Computed values

Compound & Symmetry & Case & Theory & Remark & Activation volume of migration in the basal plane [Å^3] & Harmonic TST attempt frequency (Vineyard) for basal-plane hops [THz] & Modulus of the saddle-point imaginary phonon frequency for migration perpendicular to the c axis [THz] \\
\hline
zirconium trialuminide & #139 & aluminum self-interstitial, ZrAl3 prototype, tI16 & r²SCAN & not checked against measurements & -2.6 & 10 & 1.7 \\